1. Y2Fe14B (space group P42/mnm): DFT-PBE spin moment of yttrium 0.23 μB, spin moment of iron 2.73 μB, spin moment of boron 0.16 μB [experiment: ordered moment = 2.15 μB (for Fe, 4e site, neutron diffraction)]
2. C15 Fe2Y (space group Fd-3m): revTPSS spin moment of yttrium 0.30 μB, spin moment of iron 1.98 μB [experiment: ordered moment = 1.77 μB (cubic, for Fe, from net magnetization and neutron Y moment)]